Calculated properties

Calculations on thermal Cu ALD on Cu(111) (Cu(acac)2 + NH3) (doses: 10 Pa for 2 s then 100 Pa for 10 s, with 5 s purges, acac: acetylacetonate) with a mean-field microkinetic model on RPBE//rev-vdW-DF2 (worse than guessing on published processes) (remark: this model missed its lab check; the precursor already loosens a ligand as it lands; the model has no sink for the precursor's carbon, so any that stays limits growth; no growth of Cu; that may be false, as this functional puts deposition too far uphill) yield a net Cu growth per cycle (100 °C) of 0.00 atoms/nm², a net Cu growth per cycle (200 °C) of 0.00 atoms/nm², a net Cu growth per cycle (300 °C) of 0.00 atoms/nm² and a net Cu growth per cycle (400 °C) of 0.00 atoms/nm².